Formula	System	Functional	Remark	Result
an isolated pair of neutral Ru and Os atoms	lowest electronic state found, relative to the separate atoms	scalar-relativistic r2SCAN	not checked against measurements	interaction energy ΔE_int at 0.9 Å 391.1 eV; interaction energy ΔE_int at 1 Å 232.3 eV
pair of neutral Y and Ru atoms in vacuum	lowest electronic state found, relative to the separate atoms	scalar-relativistic ωB97M-V	not checked against measurements	interaction energy ΔE_int at 1.3 Å 37.44 eV; interaction energy ΔE_int at 1.4 Å 20.51 eV; interaction energy ΔE_int at 1.5 Å 10.07 eV; interaction energy ΔE_int at 1.6 Å 3.805 eV; interaction energy ΔE_int at 1.8 Å -1.784 eV; interaction energy ΔE_int at 2 Å -3.066 eV
pair of neutral Li and V atoms in vacuum	lowest electronic state found, relative to the separate atoms	scalar-relativistic Hartree-Fock	not checked against measurements	interaction energy ΔE_int at 1.3 Å 7.337 eV; interaction energy ΔE_int at 1.4 Å 5.529 eV; interaction energy ΔE_int at 1.5 Å 4.226 eV; interaction energy ΔE_int at 1.6 Å 3.283 eV; interaction energy ΔE_int at 1.8 Å 2.024 eV; interaction energy ΔE_int at 2 Å 1.252 eV
pair of neutral V and Hg atoms in vacuum	lowest electronic state found, relative to the separate atoms	scalar-relativistic PBE0	not checked against measurements	interaction energy ΔE_int at 0.3 Å 10231.4 eV; interaction energy ΔE_int at 0.35 Å 6830.7 eV; interaction energy ΔE_int at 0.4 Å 4665.1 eV; interaction energy ΔE_int at 0.45 Å 3284.6 eV; interaction energy ΔE_int at 0.5 Å 2381.8 eV; interaction energy ΔE_int at 0.6 Å 1320.5 eV